compound	symmetry	system	experimental value	theory	result
rock-salt GeS	Fm-3m, no. 225	at 15 GPa	GeS (amorphous) at ambient pressure: density 3.31 g/cm³	PBEsol	unit-cell edge length a 5.070 Å; mass per unit volume 5.336 g/cc; ⟨dNN⟩ 2.535 Å; shortest bond length from Ge to its first coordination sphere 2.535 Å; longest center-to-vertex distance in the Ge coordination polyhedron 2.535 Å; relative change in volume ΔV/V0 -14.25 %
SrLa3VO8	Cmcm	-	-	PBE+U	unit-cell edge length a 5.963 Å; unit-cell parameter b 18.61 Å; unit cell dimension c 7.764 Å
TaNb2P3	Cc	-	-	PBEsol	unit-cell edge length a 4.692 Å; unit-cell parameter b 14.07 Å; unit cell dimension c 6.110 Å; mass per unit volume 8.194 g/cc; ⟨dNN⟩ 2.515 Å; conventional unit-cell parameter β 112.6 degrees
double perovskite Ba2YNbO6	-	-	a = 8.436 Å, density 6.11 g/cm³	PBEsol	unit-cell edge length a 8.406 Å; mass per unit volume 6.178 g/cc; ⟨dNN⟩ 2.208 Å
wurtzite AlP	-	at 1 GPa	AlP (zincblende, F-43m) at ambient pressure: density 2.38 g/cm³	PBEsol	unit-cell edge length a 3.847 Å; unit cell dimension c 6.316 Å; mass per unit volume 2.378 g/cc; ⟨dNN⟩ 2.358 Å; shortest bond length from Al to its first coordination sphere 2.358 Å; longest center-to-vertex distance in the Al coordination polyhedron 2.367 Å
ordered MoS1.25Se0.75	Pm, no. 6	(001) in-plane biaxial strain of +0.8%	-	PBE+D3(BJ)	unit-cell edge length a 5.573 Å; unit-cell parameter b 3.222 Å; unit cell dimension c 12.32 Å; mass per unit volume 5.861 g/cc; ⟨dNN⟩ 2.433 Å; shortest bond length from Se to its first coordination sphere 2.523 Å
MoRu3	P3m1, no. 156	-	-	r2SCAN	unit-cell edge length a 2.727 Å; unit cell dimension c 35.00 Å; mass per unit volume 11.76 g/cc; ⟨dNN⟩ 2.667 Å; shortest bond length from Mo to its first coordination sphere 2.697 Å; longest center-to-vertex distance in the Mo coordination polyhedron 2.943 Å
CaHfNP	R3m, no. 160	-	-	PBE	unit-cell edge length a 3.504 Å; unit cell dimension c 18.79 Å; mass per unit volume 6.573 g/cc; ⟨dNN⟩ 2.447 Å